First-principles data

According to DFT (r2SCAN), Pb3Cd3(BO3)4 (P63/m) has a zz component of the Pb electric-field-gradient tensor in its principal axis system of -22.6 ×10²¹ V/m², an EFG asymmetry parameter η at the Pb site of 0.39, a zz component of the Cd electric-field-gradient tensor in its principal axis system of 12.6 ×10²¹ V/m² and an EFG asymmetry parameter η at the Cd site of 0.50.
According to DFT (r2SCAN), LaMn2C2 (Fddd) has a zz component of the La electric-field-gradient tensor in its principal axis system of 4.61 ×10²¹ V/m², an EFG asymmetry parameter η at the La site of 0.04, a size of the La NMR quadrupolar coupling CQ of 22.9 MHz, a highest-frequency La NQR line of 4.92 MHz, a zz component of the Mn electric-field-gradient tensor in its principal axis system of 4.32 ×10²¹ V/m² and an EFG asymmetry parameter η at the Mn site of 0.06.
According to DFT (r2SCAN), Sr4BiPt4O11 (P-1) has a zz component of the Bi electric-field-gradient tensor in its principal axis system of -46.6 ×10²¹ V/m², an EFG asymmetry parameter η at the Bi site of 0.47, a size of the Bi NMR quadrupolar coupling CQ of 476 MHz and a highest-frequency Bi NQR line of 77.9 MHz.
At the r2SCAN+U level, KAmW4O12 (P4/mmm) shows a zz component of the K electric-field-gradient tensor in its principal axis system of 0.31 ×10²¹ V/m², an EFG asymmetry parameter η at the K site of 0.02, a size of the K NMR quadrupolar coupling CQ of 0.453 MHz, a highest-frequency K NQR line of 0.226 MHz, a zz component of the W electric-field-gradient tensor in its principal axis system of -3.94 ×10²¹ V/m² and an EFG asymmetry parameter η at the W site of 0.33.